Task: estimate the DFT (PBE) result for a freestanding sheet of Sn₂Si₂S₄TeSe₃.
Answer: alloy formation energy referenced to the corresponding SnSiS₂Se₂ and SnSiS₂Te₂ sheets 7.248 meV atom⁻¹